First-principles data

We ran PBEsol on a neutral Sn-on-Zn antisite in La5Zn2Sn [I4/mcm] (32-atom cell, from the pure elements) and found that its formation enthalpy is -1.36 eV.